Task: estimate the PET-MAD-S 1.6 (machine-learned potential) result for TiSi in Cmmm.
Answer: volume 14.5 Å³/atom

Q: What does r2SCAN+D3(BJ) give for Sr2CaF6 in Immm?
A: The calculated smallest direct gap is 7.813 eV.

Q: What does DFT-PBE give for Co$_6$FePt$_7$ in P4/mmm ((001)-plane biaxial strain: -1%)?
A: The strain normal to the (001) plane is 1.083 %.

Q: What does DFT-PBE give for Tb2MnS4 in Cmc21?
A: The lattice constant a is 3.809 Å, the lattice constant b is 12.36 Å and the lattice constant c is 12.88 Å.

Task: estimate the PW91 result for C$_7$Ge$_5$ in P3m1.
Answer: density of states within about 0.4 eV of the Fermi level 0.140 states/eV per atom

Task: estimate the HSE06@PBE result for a sheet of BrINbO (in-plane strain: -1.5%, biaxial).
Answer: calculated band gap 1.72 eV

Task: estimate the HSE06@PBE result for Na3OCl in Pm-3m (+1% biaxial strain in the (111) plane).
Answer: calculated smallest direct gap 3.606 eV

Task: estimate the DFT-PBE result for GeN$_8$Si$_5$ in Pm ((001)-plane biaxial strain: -1.5%) (remark: doubtful).
Answer: energy relative to the unstrained cell 6.920 meV/atom